{"compound": "Cd2MgHgS2Te2", "space_group": "Cm", "method": "PBEsol", "energy of formation [eV/atom]": -0.53}
{"compound": "TiMo", "space_group": "Cmmm", "system": "(100) surface, 9.4 Å film", "method": "PBE", "work function [eV]": 3.68}
{"compound": "TeSeO6", "space_group": "C2, No. 5", "system": "atomically thin sheet, number of layers: 2", "method": "r²SCAN+D4", "ionization energy [eV]": 9.55}
{"compound": "orthorhombic Ta3N5(001) surface", "system": "5.2 Å thick layer", "method": "LDA", "remark": "doubtful: it includes the strain energy of another functional's geometry", "surface energy [J/m2]": 2.33}
{"compound": "ordered HfS1.5Se0.5", "space_group": "P3m1, No. 156", "system": "Lu_Hf (next to 6 S), substituted fraction x = 1/8", "method": "MACE-MPA-0+D3(BJ) (machine-learned potential)", "substitution energy [eV]": -0.12}
{"compound": "anyuiite (AuPb2)", "method": "TPSS", "density of states within about 0.4 eV of the Fermi level [states/eV per atom]": 0.389}
{"compound": "CdAlGaS4", "space_group": "P2, No. 3", "system": "Bi_Cd (site 2 of 2), substituted fraction x = 1/4", "method": "MACE-MPA-0 (machine-learned potential)", "substitution energy [eV]": 1.72}
{"compound": "ordered Zr0.5Ti0.5N", "space_group": "R-3m, No. 166", "system": "neutral Ti_Zr, supercell of 32 atoms", "method": "PBEsol", "density of states within about 0.4 eV of the Fermi level [states/eV per atom]": 0.394}